DFT results

1. Cd1 O1 Rb2 Se2 Zn1 (space group #8): PBEsol+U (remark: doubtful: it includes the strain energy of another functional's geometry) E_mix (ref. Rb2Cd2OSe2 and Rb2Zn2OSe2, both C2/m) 7.458 meV/atom